CuHgF5 (P-1), neutral F vacancy (next to 2 Cu), 28-atom cell | HISS (remark: doubtful) | calculated maximum gap around the Fermi energy: 2.041 eV